Compound; System; Functional; Remark; ΔHr at 298 K [eV]
reaction Ir(hfac)(CO)2(g) + 25/2 H2(g) → Ir(s) + 2 CO2(g) + 5 CH4(g) + 6 HF(g); hfac: hexafluoroacetylacetonate; ωB97M-V with measured sublimation enthalpies; this method missed its lab check; -9.55
the reaction 2 MoOCl4(g) + Si2H6(g) → MoSi2(s) + MoO2Cl2(g) + 3 Cl2(g) + 3 H2(g); -; ωB97M-V with measured sublimation enthalpies and rev-vdW-DF2's formation energy of the solid; this method missed its lab check; 2.58
reaction 5 TaF5(g) + 10.16 SiHCl3(g) + 11.97 H2(g) → Ta5Si3(s) + 60/17 SiF4(g) + 3.627 SiHF3(g) + 518/17 HCl(g); -; ωB97M(2) with measured sublimation enthalpies and rev-vdW-DF2's formation energy of the solid; the same calculation in ωB97M-V missed its lab check; 11.68
reaction Co(iPr-amd)2(g) + 8 O3(g) → Co(s) + 12 CO2(g) + 4 HCN(g) + 15 H2(g); iPr-amd: N,N'-diisopropylacetamidinate; ωB97M(2) with measured sublimation enthalpies; the same calculation in ωB97M-V missed its lab check; -55.67
net reaction MoF6(gas) + 3 SiH4(gas) → Mo(solid) + 3 SiF2(gas) + 6 H2(gas); -; ωB97M(2) with measured sublimation enthalpies; the same calculation in ωB97M-V missed its lab check; -3.53
reaction 3 WOF4(g) + 3/4 (CH3)3CNH2(g) → W(s) + 2 WF6(g) + 3 CO(g) + 33/8 H2(g) + 3/8 N2(g); -; CCSD(T) with measured sublimation enthalpies; -; 5.92
the reaction Pt(acac)2(g) + 3/4 CH3CH2OH(g) → Pt(s) + 7/4 Hacac(g) + 3/4 CH3CHO(g) + 3/8 C2H4(g) + 1/2 CO(g); Hacac: acetylacetone (enol), acac: acetylacetonate; ωB97M-V with measured sublimation enthalpies; this method missed its lab check; -0.80
the reaction WO2Cl2(g) + 12 SiHCl3(g) → WSi2(s) + 8 SiCl4(g) + 2 SiCl3OH(g) + 5 H2(g); -; CCSD(T) with measured sublimation enthalpies and rev-vdW-DF2's formation energy of the solid; -; -4.23
reaction TiI4(g) + 1/2 Si2Cl6(g) + 7/2 H2(g) → TiSi(s) + 3 HCl(g) + 4 HI(g); -; CCSD(T) with measured sublimation enthalpies and rev-vdW-DF2's formation energy of the solid; -; 4.48
the reaction Ru(PhEt)(chd)(g) + 5/2 CH3OH(g) → Ru(s) + 7 C2H4(g) + 5/2 CO(g); PhEt: ethylbenzene, chd: 1,3-cyclohexadiene; ωB97M(2) with measured sublimation enthalpies; the same calculation in ωB97M-V missed its lab check; 4.79
reaction TiCpCl3(g) + 7/2 SiH3N(CH3)2(g) → TiSi2(s) + CpH(g) + 7/2 CH3NCH2(g) + 3/2 SiCl2(g) + 13/2 H2(g); -; ωB97M-V with measured sublimation enthalpies and rev-vdW-DF2's formation energy of the solid; this method missed its lab check; 6.71
the reaction Ti(N(CH3)2)4(g) → Ti(s) + 4 HCN(g) + 2 H2(g) + 4 CH4(g); -; ωB97M(2) with measured sublimation enthalpies; the same calculation in ωB97M-V missed its lab check; 4.80
reaction 5 Ti(CH3)2Cp2(g) + 13 SiH4(g) → Ti5Si3(s) + 10 cyclo[CH(SiH3)CHCHCHCH](g) + 5 C2H4(g) + 16 H2(g); -; ωB97M-V with measured sublimation enthalpies and rev-vdW-DF2's formation energy of the solid; this method missed its lab check; 4.54
reaction Ni(Me-amd)2(g) + 7/2 CH3OH(g) → Ni(s) + 7/2 CO(g) + 2 N2(g) + 8 CH4(g); Me-amd: N,N'-dimethylacetamidinate; CCSD(T) with measured sublimation enthalpies; -; -4.18
net reaction Rh(CH2CHCH2)(CO)2(g) + 8H2O(g) = Rh(s) + 5CO2(g) + (21/2)H2(g); -; ωB97M-V with measured sublimation enthalpies; this method missed its lab check; 1.55
the reaction 3 MoI4(g) + 13 SiCl4(g) + 8 H2(g) → Mo3Si(s) + 12 SiCl3I(g) + 16 HCl(g); -; ωB97M-V with measured sublimation enthalpies and rev-vdW-DF2's formation energy of the solid; this method missed its lab check; 3.27
reaction Al(C2H5)3(g) + 1/3 [CuCl]3(g) → Cu(s) + Al(C2H5)2Cl(g) + 1/2 C2H4(g) + 1/2 C2H6(g); -; ωB97M-V with measured sublimation enthalpies; this method missed its lab check; -1.20
reaction 3/2 ScCp2Cl(g) → Sc(s) + 1/2 ScCl3(g) + 15/2 C2H2(g); -; CCSD(T) with measured sublimation enthalpies; -; 18.52
reaction Cu(hfac)2(g) + 2 [Al(CH3)2Cl]2(g) + 21/2 H2(g) → CuAl(s) + Al(hfac)(CH3)2(g) + 2 Al(CH3)Cl2(g) + CH3CCH(g) + C2H4(g) + 4 CH4(g) + 2 H2O(g) + 6 HF(g); hfac: hexafluoroacetylacetonate; ωB97M-V with measured sublimation enthalpies and rev-vdW-DF2's formation energy of the solid; this method missed its lab check; -4.96
the reaction CoCp2(g) + 2 SiHCl3(g) + H2(g) → CoSi(s) + SiCl4(g) + 2 CpH(g) + 2 HCl(g); -; ωB97M(2) with measured sublimation enthalpies and rev-vdW-DF2's formation energy of the solid; the same calculation in ωB97M-V missed its lab check; 1.21
reaction Ni(iPr-dad)2(g) + Al(CH3)3(g) + 3/2 H2(g) → NiAl(s) + 2 iPr-dad(g) + 3 CH4(g); iPr-dad: 1,4-diisopropyl-1,4-diazabutadiene; ωB97M-V with measured sublimation enthalpies and rev-vdW-DF2's formation energy of the solid; this method missed its lab check; -2.83
reaction Sc(acac)3(g) + SiH4(g) → ScSi(s) + 9/4 CH3C(O)CHCCH2(g) + 15/4 CO(g) + 23/4 H2(g); acac: acetylacetonate; ωB97M-V with measured sublimation enthalpies and rev-vdW-DF2's formation energy of the solid; this method missed its lab check; 12.81